the gas-phase ion-pair formation e⁻ + Sn(OH)(OiPr) → Sn(OiPr)⁺ + OH⁻ + e⁻
functional: PBE0-D3(BJ)//ωB97X-D3(BJ)
remark: not checked against measurements
thermochemical threshold energy at 0 K: 8.71 eV

pair of neutral Ti and Cu atoms in vacuum, lowest-lying state found, measured from the free-atom dissociation limit
functional: scalar-relativistic CCSD(T)
remark: not checked against measurements
interaction energy (0.5 Å apart): 1115.2 eV
interaction energy (0.6 Å apart): 576.2 eV
interaction energy (0.7 Å apart): 320.7 eV
interaction energy (0.8 Å apart): 190.6 eV
interaction energy (0.9 Å apart): 117.6 eV
interaction energy (1 Å apart): 73.17 eV

RuSi (space group Pm-3m), Al(Ru) defect
functional: LAK + defect scattering theory
remark: not checked against measurements
residual resistivity in the dilute limit: 3.54 μΩ cm per at.%

pair of neutral I and Re atoms in vacuum, lowest-lying state found, rV(r)/(Z_1Z_2) in atomic units
functional: scalar-relativistic r2SCAN
remark: not checked against measurements
screening function (0.4 Å apart): 0.0596
screening function (0.45 Å apart): 0.0465
screening function (0.5 Å apart): 0.0370
screening function (0.6 Å apart): 0.0245
screening function (0.7 Å apart): 0.0164
screening function (0.8 Å apart): 0.0112